DFT results

Calculations on V$_{\mathrm{S}}^{0}$ in trigonal Pb$_{6}$S$_{2}$Se$_{3}$Te (P$\bar{3}$m1, no. 164) (36-atom cell, μ$_{i}$ = μ$_{i}$(pure element)) with HSE yield a formation energy of 2.22 eV.
Calculations on V$_{\mathrm{O}}^{0}$ in a sheet of ZrP$_{2}$O$_{6}$F$_{2}$ (33-atom cell, μ$_{i}$ = μ$_{i}$(pure element)) with r²SCAN yield a formation energy of 4.70 eV.
With WC, we obtain for As$_{\mathrm{O}}$ in orthorhombic RbLiO (Pnma, no. 62) (1/8 substitution) a total magnetization of the cell of 1 μ_B and a largest local magnetic moment (spin contribution) of 0.620 μ_B.
Calculations on Se$_{\mathrm{Br}}$ (next to 6 K) in trigonal CsK$_{2}$Br$_{3}$ (P$\bar{3}$m1, no. 164) (1/12 substitution) with HSE yield a substitution energy E$_{sub}$ of 2.81 eV.
With DFT-LDA, we obtain for the (100) surface of SrAg3Ga (I4mm) (9.4 Å film) (remark: doubtful: it includes the strain energy of another functional's geometry) a surface energy γ of 0.90 J/m2.
With GGA-PBEsol, we obtain for V$_{\mathrm{Co}}^{0}$ in tetragonal Rh$_{3}$CoGa$_{4}$ (P4/mmm, no. 123) (32 atoms per supercell) a density of electronic states g(E) within roughly 0.4 eV on either side of the Fermi level of 0.393 states/eV per atom, a spin polarization near the Fermi level of -0.37 %, a total magnetization of the cell of 0.825 μ_B and a largest local magnetic moment (spin contribution) of 0.424 μ_B.
Calculations on a (110)-oriented surface of tetragonal RuCoCu$_{2}$ (P4/mmm, no. 123) (7.1 Å thick layer) with r²SCAN yield a density of electronic states g(E) within roughly 0.2 eV on either side of the Fermi level of 0.631 states/eV per atom, a spin polarization near the Fermi level of -50.81 % and a largest local magnetic moment (spin contribution) of 2.079 μ_B.
Calculations on Zn$_{\mathrm{Mn}}$ in tetragonal MnGaGe (P4/nmm, no. 129) (1/8 substitution) with DFT-LDA yield a density of electronic states g(E) within roughly 0.4 eV on either side of the Fermi level of 0.618 states/eV per atom, a spin polarization near the Fermi level of -32.96 %, a total magnetization of the cell of 9.255 μ_B and a largest local magnetic moment (spin contribution) of 1.719 μ_B.